Simulation summary

formula	case	theory	remark	result
SiHOCH(CH3)2/C54-TiSi2(131) (Si/Ti-terminated, axis convention a < b < c)	-	optB88-vdW//rev-vdW-DF2	the same calculation in rev-vdW-DF2 missed its lab check	formation energy relative to CH4(g), H2O(g), SiH4(g) and H2(g) -0.46 eV
In interstitial near the amorphous Al2O3/amorphous InGaZn4O7 interface	1.6 Å into the amorphous InGaZn4O7 from interface 2, bonded to 5 O at charge +3, bonded to 4 O + 1 Zn at charge +1, Fermi level at the VBM of amorphous InGaZn4O7, against tetragonal In	r²SCAN	one site in one model; includes a wider rearrangement of the stack; the defect moves or rebonds away from this site; not converged with the cell's size; not checked against measurements	ΔHf (q = +2) -2.09 eV; ΔHf (q = +1) -0.73 eV
Ir(CH2CH) adsorbed on Ir(100)	-	RPBE//rev-vdW-DF2	the same calculation in rev-vdW-DF2 missed its lab check	formation energy relative to Ir(s), CH4(g) and H2(g) 2.52 eV
F at an interstitial site in amorphous In-Ga-Zn oxide (In:Ga:Zn = 2:2:1 at. ratio)	site where it relaxes to a fluoride ion in the -1 charge state, d(F–Zn) = 2.00 Å, d(F–In) = 2.23, 2.30 Å, EF = EC, μ_F = ½E(F2)	HISS	a learned potential made the glass; not checked against measurements; one site in one model	charged-state formation energy (q = -1) -4.60 eV
interstitial H near the interface of nitrided SiO2 on Si(110)	interface 1, 9.4 Å on the Si side, 2 Si coordination for charge +1, 1 Si coordination for charge -1, EF = EV of Si, μ referenced to H2 molecules	r²SCAN	one site in one model; not checked against measurements	ΔHf (q = +1) 1.01 eV; ΔHf (q = 0) 1.62 eV
nitrogen-on-oxygen substitutional defect in amorphous indium-gallium-zinc oxide (In:Ga:Zn molar ratio of 1:2:1)	in place of an O atom that was bonded to Ga at 1.82 and 1.87 Å and In at 2.08 Å, Fermi level at the bottom of the conduction band, with 1/2 N2 and 1/2 O2 as references	HISS	a learned potential made the glass; not checked against measurements, and a related check on crystals missed; one site in one model; includes a lasting rearrangement of the glass	charged-state formation energy (q = +1) 6.51 eV
AlClI3 on Al/Cu-terminated θ-CuAl2(101)	-	rev-vdW-DF2	this method missed its lab check; some starts fell apart, so it may be short-lived	formation energy referenced to solid Al and gas-phase HCl, HI and H2 -5.57 eV
an O vacancy near the interface of amorphous HfO2 on amorphous In2O3	3.7 Å into the amorphous In2O3 from interface 1, at a site bonded to 3 In, Fermi level at the VBM of amorphous In2O3, against O2 molecules	HISS	one site in one model; not checked against measurements	ΔHf (q = +1) 1.04 eV; ΔHf (q = 0) 3.33 eV
SiCl2N(CH3)2 adsorbed on Sc/Si-terminated ScSi(010) (axes c < a < b)	-	optB88-vdW//rev-vdW-DF2	the same calculation in rev-vdW-DF2 missed its lab check; some starts fell apart, so it may be short-lived	formation energy with gas-phase CH4, NH3, SiH4, HCl and H2 molecules as reference -2.75 eV
H interstitial near the o-HfO2(100)/a-Al2O3 interface	0.2 Å into the amorphous Al2O3 from interface 1, bonded to 1 O at charge +1, bonded to 2 Al at charge -1, Fermi level at the VBM of orthorhombic HfO2, against H2 molecules	r²SCAN	one site in one model; the H stays a proton, with its electrons on the stack's own atoms; not checked against measurements	ΔHf (q = 0) 2.32 eV
cyclo[C(CH3)(O)CHCCHCH]* on Rh(100)	-	r2SCAN+rVV10//rev-vdW-DF2	the same calculation in rev-vdW-DF2 missed its lab check	formation energy taking CH4(g), H2O(g) and H2(g) as reference states 6.04 eV
atomic H adsorbed on Ni/Si-terminated NiSi(111) precovered with 1.9 (EtCp) per nm²	1.54 nm² cell	RPBE//rev-vdW-DF2	the same calculation in rev-vdW-DF2 missed its lab check on clean surfaces	reaction energy of formation from gaseous H2 -0.56 eV
O-site N near the a-Al2O3/a-InGa3Zn2O8 interface	1.8 Å into the amorphous Al2O3 from interface 1, at a site bonded to 2 Al + 1 Ga, Fermi level at the VBM of amorphous InGa3Zn2O8, against N2 molecules and O2 molecules	HSE06	one site in one model; includes a wider rearrangement of the stack; not checked against measurements	ΔHf (q = +2) 1.04 eV
SiH2Cl on Si-terminated CoSi2(111) with 1.8 preadsorbed PF3 per nm²	cell cross-section 1.12 nm^2	RPBE//rev-vdW-DF2	the same calculation in rev-vdW-DF2 missed its lab check on clean surfaces	formation energy taking SiH4(g), HCl(g) and H2(g) as reference states -1.00 eV; ΔΔE_ads vs. clean surface (positive = weaker binding) 0.09 eV
Ru(PF3)4 adsorbed on the Al/Ru-terminated RuAl(110) surface	-	rev-vdW-DF2	this method missed its lab check; some starts fell apart, so it may be short-lived	formation energy referenced to solid Ru and gas-phase HF, PH3 and H2 -10.12 eV
a Ga vacancy near the interface of Al2SiO5 on GaN(0001)	0.8 Å into the GaN from interface 1, the Ga face, (0001), of GaN against Al2SiO5, at a site bonded to 3 N + 1 O, Fermi level at the VBM of GaN, against α-Ga	r²SCAN	one site in one model; not checked against measurements	ΔHf (q = +1) 6.83 eV; ΔHf (q = -1) 8.06 eV; ΔHf (q = -2) 9.47 eV; ΔHf (q = -3) 11.54 eV
H_O in a-InLaO (In:La = 5:1)	mean over sites, Fermi level at the conduction band minimum, against ½O2 and ½H2	HISS	a learned potential made the glass; not checked against measurements	charged-state formation energy (q = +1) 3.51 eV
As on Si's site near the interface of SiO2 on Si0.75Ge0.25(001) strained to Si	1.2 Å into the amorphous SiO2 from interface 1, at a site bonded to 4 O, Fermi level at the VBM of Si0.75Ge0.25, against grey As and Si	r²SCAN	one site in one model; includes a wider rearrangement of the stack; the defect moves or rebonds away from this site; not checked against measurements	ΔHf (q = -1) 5.66 eV
C2 adsorbed on the (10-11) facet of Ni2Al3 with Al as the terminating layer	-	optB88-vdW//rev-vdW-DF2	the same calculation in rev-vdW-DF2 missed its lab check	ΔE_form (ref. CH4(g) and H2(g)) 3.29 eV
interstitial N2 molecule in amorphous In-Ga-Zn oxide (In:Ga:Zn = 1:1:2)	adjacent to a void, where the charge 0 state is an N2 molecule with no metal bound to either N, Fermi energy at the conduction band edge, relative to gaseous N2	DD-PBE0	a learned potential made the glass; not checked against measurements; without dispersion; one site in one model	charged-state formation energy (q = 0) 1.16 eV
H_O in a-GaZnO (Ga:Zn = 5:1)	site-averaged, N = 5, first shell 2 Ga + 1 Zn, EC − EF = 0, w.r.t. ½O2 and ½H2	HSE06	a learned potential made the glass; not checked against measurements; at some sites another trap is over 1 eV lower	charged-state formation energy (q = -1) 4.19 eV
interstitial H near the interface of SiO2 on the polar faces of Al0.25Ga0.75N	2.4 Å into the amorphous SiO2 from interface 2, the N face, (000-1), of Al0.25Ga0.75N against SiO2, bonded to 1 O at charge +1, bonded to 1 Ga at charge -1, Fermi level at the VBM of Al0.25Ga0.75N, against H2 molecules	r²SCAN	one site in one model; its depth differs with its charge; not checked against measurements	ΔHf (q = -1) 3.04 eV
cyclic C(CHCH)CCCHCH adsorbed on Al-terminated NiAl(100)	-	r2SCAN+rVV10//rev-vdW-DF2	the same calculation in rev-vdW-DF2 missed its lab check	ΔE_form (ref. CH4(g) and H2(g)) 7.78 eV
interstitial oxygen close to the interface of m-HfO2(001) with amorphous SiO2	0.1 Å into the monoclinic HfO2 from interface 1, bonded to 1 O at charge +2, bonded to 2 Si at charge -2, Fermi level at the VBM of monoclinic HfO2, against O2 molecules	HSE06	one site in one model; includes a wider rearrangement of the stack; the defect moves or rebonds away from this site; not converged with the cell's size; its depth differs with its charge; not checked against measurements	ΔHf (q = +2) -2.89 eV